thermal ALD of PtSi on Si-terminated PtSi(011) (axes b < a < c) from Pt(CH3)3Cp, then SiH2Cl2, doses: 10 Pa for 2 s then 100 Pa for 10 s, with 5 s purges / a mean-field microkinetic model on RPBE//rev-vdW-DF2 (worse than guessing on published processes) (remark: this model missed its lab check; the model has no sink for the precursor's carbon, so any that stays limits growth; some by-products' volatility is assumed; no growth of PtSi; that may be false, as this functional puts deposition too far uphill) / net areal density of Pt atoms added per cycle at 400 °C: 0.00 atoms/nm² / net areal density of Si atoms added per cycle at 400 °C: 0.00 atoms/nm²